DFT results

Task: estimate the r²SCAN result for La2PdPt4Al3 (P-4m2, tetragonal).
Answer: reflectance (λ = 450 nm) 51 %, reflectance (λ = 550 nm) 50 %, reflectance (λ = 633 nm) 58 % and reflectance (λ = 650 nm) 59 %

Task: estimate the r²SCAN result for Pt5Sn (R32, rhombohedral).
Answer: Vzz(Sn) 8.20 ×10²¹ V/m² and ηQ(Sn) 0.00

Q: What does r²SCAN give for VCr2Pd8 (C2/m)?
A: The distance between the nearest chromium and palladium atoms is 2.67 Å, the distance between the nearest vanadium and palladium atoms is 2.68 Å and the dNN(Pd–Pd) is 2.72 Å.

Task: estimate the r²SCAN result for Zr2PtZn (P4/mmm).
Answer: 4d-projected local density of states at the Fermi level per eV per zirconium atom 1.03, 5d-projected local density of states at the Fermi level per eV per platinum atom 0.38 and 3d-projected local density of states at the Fermi level per eV per zinc atom 0.012